{"formula": "orthorhombic Mn8Co6Si4Bi5", "sg": "Cmmm", "xc": "DFT-r2SCAN", "theoretical density [g cm⁻³]": 8.37, "energy relative to the most stable decomposition products [meV/atom]": 306, "crystal binding energy relative to isolated atoms [eV atom⁻¹]": 3.67, "electronic DOS g(EF) [per eV per atom]": 0.44}
{"formula": "orthorhombic Al3SbTe3", "sg": "Pmn21", "xc": "r2SCAN+rVV10", "theoretical density [g cm⁻³]": 4.48, "crystal binding energy relative to isolated atoms [eV atom⁻¹]": 3.47}
{"formula": "tetragonal Mn5Al8", "sg": "I4/m", "xc": "DFT-r2SCAN", "theoretical density [g cm⁻³]": 4.46, "energy relative to the most stable decomposition products [meV/atom]": 44, "crystal binding energy relative to isolated atoms [eV atom⁻¹]": 3.69, "electronic DOS g(EF) [per eV per atom]": 0.38}
{"formula": "trigonal Al2TiS4", "sg": "P-3m1", "xc": "r2SCAN+rVV10", "theoretical density [g cm⁻³]": 2.71, "energy relative to the most stable decomposition products [meV/atom]": 79, "crystal binding energy relative to isolated atoms [eV atom⁻¹]": 4.84, "electronic DOS g(EF) [per eV per atom]": 0.06}
{"formula": "rhombohedral Mg31GaAsSe31", "sg": "R3m", "xc": "HSEsol", "theoretical density [g cm⁻³]": 3.36}
{"formula": "orthorhombic Zn15PdTe15", "sg": "Pmn21", "xc": "DFT-r2SCAN", "theoretical density [g cm⁻³]": 5.73, "energy relative to the most stable decomposition products [meV/atom]": 39, "crystal binding energy relative to isolated atoms [eV atom⁻¹]": 2.47}
{"formula": "tetragonal Y3Nb2CTe3", "sg": "P4/mmm", "xc": "r2SCAN+rVV10", "theoretical density [g cm⁻³]": 6.80, "energy relative to the most stable decomposition products [meV/atom]": 336, "crystal binding energy relative to isolated atoms [eV atom⁻¹]": 5.54, "electronic DOS g(EF) [per eV per atom]": 0.49}
{"formula": "rhombohedral Na2Ba5Mg3H18", "sg": "R-3", "xc": "DFT-r2SCAN", "theoretical density [g cm⁻³]": 3.24, "energy relative to the most stable decomposition products [meV/atom]": 50, "crystal binding energy relative to isolated atoms [eV atom⁻¹]": 2.59}